With HSE06, we obtain for a substitutional N atom in diamond cubic Si [Fd-3m] (charge 0, spin 1/2, about C3v symmetry, nucleus: Si with 4 Si at 2.32 to 2.35 Å, 2.32 Å from the atom with the most spin, mean of 3 alike) a Voronoi atomic spin population ρ of 0.027 electrons, a spin-up minus spin-down s occupation in the atom's PAW sphere of -0.001 electrons, a net p-electron spin within the atom's projector augmented-wave sphere of -0.001 electrons and a d-orbital spin population in the atom's PAW sphere of 0.005 electrons.
With r²SCAN on HSE06 geometries, we obtain for Mn replacing Si in 4H-SiC (4H polytype, charge +1, spin 1, on the hexagonal site of Si, about C3v symmetry, nucleus: Si with 4 C at 1.88 to 1.90 Å, 3.1 Å from the atom with the most spin, mean of 9 alike) (remark: may be spin-contaminated) a Voronoi atomic spin population ρ of 0.011 electrons.
With r²SCAN on HSE06 geometries, we obtain for C on O's site in HfO2 [Pca21] (charge -1, spin 1/2, on the O site with 4 Hf at a mean 2.18 Å, about C1 symmetry, nucleus: Hf with 6 O at 2.04 to 2.28 Å and 1 C at 2.19 Å, 2.19 Å from the atom with the most spin) (remark: the electron may be partly the host's own) a Voronoi atomic spin population ρ of 0.058 electrons.
Calculations on Mg on Si's site in β-Si3N4 [P63/m] (charge 0, spin 1, about Cs symmetry, nucleus: Mg with 4 N at 1.91 to 2.02 Å, part of the defect, 1.98 Å from the atom with the most spin) with HSE06 yield a Voronoi atomic spin population ρ of -0.002 electrons, a spin-up minus spin-down s occupation in the atom's PAW sphere of -0.003 electrons, a net p-electron spin within the atom's projector augmented-wave sphere of -0.003 electrons and a d-orbital spin population in the atom's PAW sphere of 0.001 electrons.